DFT results

Task: estimate the DFT-PBEsol result for a 2D sheet of ScSb3Se4Te2.
Answer: effective mass of electrons 0.17 m_e

Task: estimate the HSE06+D3 result for C4H3N3 (Pc) (+4.5% uniaxial strain along [001], other dimensions held).
Answer: mean nearest-neighbour distance 1.136 Å, minimum distance from H to its nearest neighbors 1.022 Å and d_max from H to its first coordination shell 1.078 Å

Q: What does rev-vdW-DF2 give for AlB2N3 (C2/m) (at 0.5 GPa) (remark: doubtful)?
A: The hole effective mass (harmonic mean over directions) is 1.028 m_e.

Task: estimate the DFT (r2SCAN) result for MgCd2S3 (P3m1, No. 156).
Answer: effective mass of electrons 0.20 m_e

Task: estimate the vdW-DF-cx result for antifluorite Mg2Pb.
Answer: lowest zone-center optical phonon frequency (negative if imaginary) 183.7 cm⁻¹

Q: What does TPSS give for LiNa2F6 (P321) (remark: doubtful: it includes the strain energy of another functional's geometry)?
A: The ΔE_f is -1.54 eV atom⁻¹.

Q: What does rSCAN give for Na2CdBr4 (Cmmm, No. 65) (-1.5% axial strain in the [001] direction)?
A: The effective mass of electrons is 0.38 m_e.

Q: What does DFT (r2SCAN) give for SrCuSe2 (P4/mmm)?
A: The volume is 25.1 Å3/atom.

Task: estimate the DFT-PBEsol result for Co2Cu4Al5In3 (C2, No. 5).
Answer: average Co-site bond length (10 nearest neighbors) 2.584 Å

Task: estimate the MGGAC result for Mn2PtPdNi2 (P4/mmm, No. 123) (under an applied pressure of 4 GPa).
Answer: computed band gap 0.00 eV

Q: What does hybrid DFT (HSE06) give for SrHgIn3 (I4mm)?
A: The average DOS within approximately ±0.2 eV of the Fermi level is 0.239 states/eV per atom.

Q: What does SevenNet-l3i5 (machine-learned potential) give for Ti2N2Se (P6_3/mmc, No. 194)?
A: The lowest zone-center optical phonon frequency (negative if imaginary) is 57.26 cm⁻¹.

Task: estimate the hybrid DFT (HSE06) result for Li2CoCrO4 (C2/m, No. 12) (under uniaxial strain of +1.5% in the [001] direction, other dimensions fixed).
Answer: magnetization M 0.00 Bohr magnetons per atom

Q: What does PET-OMAD-S (machine-learned potential) give for BAlN2 (Pca21) (-3% biaxial strain in the (001) plane)?
A: The energy difference ΔE with respect to the unstrained lattice is 27.04 meV atom⁻¹ and the average in-plane stress (tensile positive) is -19.52 GPa.

Task: estimate the GW (G₀W₀@r2SCAN) result for SnC2N2Se2 (P-1, No. 2) (under an applied pressure of 2 GPa).
Answer: computed band gap 3.30 eV

Task: estimate the EAM (force field) result for Co2Cu5Ni5 (C2/m, No. 12) ((001) plane strained biaxially by +0.75%).
Answer: volume 11.4 Å3/atom